Calculated properties

Ti$_2$SiGe [C2/m, No. 12] by PET-MAD-S 1.6 (machine-learned potential) => lowest zone-center optical phonon frequency (negative if imaginary) 61.48 1/cm
InGaAs$_2$ [P3m1, No. 156] by PBEsol => lowest zone-center optical phonon frequency (negative if imaginary) 43.16 1/cm
WMoS$_2$Se$_2$ [P-6m2, No. 187], uniaxial [1-100] strain of +2%, laterally clamped by GFN1-xTB (tight binding) => lowest zone-center optical phonon frequency (negative if imaginary) 18.96 1/cm
Ga$_2$AlAs$_3$ [P3m1, No. 156], at the lattice parameters of In$_2$AlAs$_3$ by SevenNet-l3i5 (machine-learned potential) => lowest zone-center optical phonon frequency (negative if imaginary) 61.92 1/cm